First-principles data

formula & space group & system & theory & remark & result \\
\hline
polar orthorhombic (Pca21) HfO2 with Y on 6.25% of the cation sites and compensating vacancies on 1.56% of the O sites & - & clamped to the polar phase's (111) plane at +1% biaxial strain, in its own lowest orientation, one quasi-random Hf30Y2O63 cell & r²SCAN+rVV10 & - & mean net Bader charge of Y 2.24 e; mean net Bader charge of Hf 2.73 e; mean net Bader charge of O -1.37 e \\
V_O near the a-La2O3/a-HfO2 interface & - & 5.2 Å into the amorphous HfO2 from interface 2, at a site bonded to 3 Hf & r²SCAN & one site in one model; a metastable level in HSE06; the glass itself may hold the carrier; includes a wider rearrangement of the stack; not converged with the cell's size; a lower structure may be missing; the same calculation in HSE06 missed its lab check & E(+2/+1) − E_V, with E_V of amorphous La2O3 3.13 eV \\
Ge(110) with a full top-site H termination (one H per top Ge atom) after adsorbing 4.4 H per nm² & - & removal of one surface atom as GeH4(g), 1.36 nm² cell & r²SCAN+rVV10 & not checked against measurements; a rebuilt layer, which a real surface needn't reach; an upper bound & lowest-energy removal cost among the sites examined, any ligands taken off the surface 0.82 eV \\
amorphous indium gallium zinc oxide with an atomic ratio of In:Ga:Zn = 1:1:4 & - & Zn atom (with a share of the trapped electrons; neighbours O at 1.94 and 2.06 Å; nearest metal Zn at 2.50 Å; 1.07 Å from the defect) at an O vacancy with one H 2.9 Å away (charge -1; as H on metal; the missing O was bonded to 4 Zn; the metals nearest to the vacant site are Zn at 1.1 Å, Zn at 1.6 Å, Zn at 2.2 Å, Zn at 3.2 Å and Zn at 3.3 Å) & LAK on r²SCAN geometries & such values missed their lab check; a learned potential made the glass; metals trap two of the electrons, and in HSE06 such forms are almost never as stable as charge +1; includes a lasting rearrangement of the glass & zinc-67 quadrupolar coupling C_Q 40.6 MHz; EFG asymmetry parameter η 0.68 \\
AlN (aluminium nitride) & - & C_N-Be_Al, charge +1, spin 1/2, about Cs symmetry, nucleus: Al with 4 N at 1.88 to 1.90 Å, 4.93 Å from the atom with the most spin, mean of 2 alike & DD-PBE0 on HSE06 geometries & this charge is never the stable one & aluminum-27 nuclear quadrupole coupling eQV_zz/h 1.93 MHz; Voronoi atomic spin population ρ 0.004 electrons \\
gas-phase reaction of the N,N'-dimethylacetamidinate complex Rh(Me-amd)(CO)2 with PH3 to form Rh(PH2)(CO)2 and N,N'-dimethylacetamidine & - & HMe-amd: N,N'-dimethylacetamidine, Me-amd: N,N'-dimethylacetamidinate & ωB97X-D3(BJ) & - & length of the reacting Rh–N bond in the first reactant 2.07 Å; first-reactant Mayer bond order for the Rh–N bond that undergoes reaction 0.93; Hirshfeld atomic charge on rhodium in reactant 1 0.22 e; reacting H-P bond distance in reactant 2 1.42 Å; Mayer bond index for the H-P bond that reacts in the second reactant 0.98 \\
a-In-Zn-O (cation ratio In:Zn = 1:2) & - & O atom (bonded to 4 Zn at 1.94 to 2.08 Å), defect-free, quenched sample 4 & r²SCAN & such values missed their lab check; a learned potential made the glass & ¹⁷O C_Q 2.35 MHz; EFG asymmetry parameter η 0.14 \\
a-In-Ga-O (cation ratio In:Ga = 2:1) & - & O atom (bonded to 3 In and 1 Ga; 3.11 Å from the defect) at an O vacancy (charge +2; the missing O was bonded to 2 In and 1 Ga; nearest metals Ga at 2.0 Å, In at 2.3 Å, In at 2.6 Å, Ga at 2.9 Å and Ga at 3.7 Å) & LAK on r²SCAN geometries & such values missed their lab check; a learned potential made the glass; the sign means little, as η is near 1 & ¹⁷O C_Q 3.01 MHz \\
IrSi & Pnma & Al on Ir's site & RPBE on r²SCAN geometries & not checked against measurements & defect formation energy of dissolved Al, chemical potentials fixed by bulk Al and bulk Ir 0.34 eV \\
a-Ga-Zn-O (cation ratio Ga:Zn = 1:1) & - & O atom (of a hydroxyl; neighbours Ga at 1.86 Å (which has 4 O), Zn at 2.02 Å (4 O); H at 0.986 Å; 0.99 Å from the defect) at interstitial H (charge +1; as a hydroxyl; nearest metals Ga at 2.3 Å, Ga at 2.3 Å, Zn at 2.4 Å, Ga at 2.7 Å and Zn at 3.0 Å) & LAK ΔSCF on r²SCAN geometries & a learned potential made the glass; includes a lasting rearrangement of the glass; without the cell's charged background, about 0.2 eV higher per unit of positive charge & O 1s core-level binding energy shift relative to the O average in the defect-free film 1.27 eV \\
Sb on Ni's site in amorphous Ni55W45 & - & mean over sites & RPBE on r²SCAN geometries & the same calculation in r2SCAN missed its lab check; a learned potential made the glass; only 2 sites gave a value; sites were chosen for an easy hop of the host's atom & vacancy-mechanism activation energy referenced to Ni self-diffusion, ΔE_m − E_b with E_b positive for attraction -0.61 eV \\
HfO2 in the amorphous state & - & one triplet O2 molecule, at one cell's lowest site, centred 1.62 Å from the nearest atom of the undisturbed glass, closest contact O to Hf 2.27 Å, at rest & r²SCAN+rVV10 & a learned potential made the glass; bonds of the glass change; the search can miss sites where the gas takes an electron or reacts & ω_harm of the guest (highest mode, fixed host) 1490 cm-1; 2nd highest guest harmonic frequency in the frozen-host approximation 340 cm-1; 3rd highest harmonic frequency from the guest-only partial Hessian 280 cm-1; ω_harm of the guest (4th highest mode, fixed host) 220 cm-1; ω_harm of the guest (5th highest mode, fixed host) 200 cm-1; ω_harm of the guest (6th highest mode, fixed host) 160 cm-1 \\